DFT results

TiOsRuSi (F4̄3m, no. 216), B incorporated on the Si sublattice, 1 of 8 replaced by DFT-PBEsol -> substitutional energy 2.8 eV
lanthanum stannate pyrochlore, Y incorporated on the La sublattice, 1 of 8 replaced by DFT-PBEsol -> substitutional energy -0.1 eV
Cd₂Sn₂PSb₃ (C2, no. 5), In incorporated on the Sn sublattice, 1 of 8 replaced by DFT-PBEsol -> substitutional energy 0.1 eV
SC16 gallium(III) arsenide (Pa3̄, no. 205), Sc incorporated on the Ga sublattice, 1 of 16 replaced by DFT-r2SCAN -> substitutional energy -1.3 eV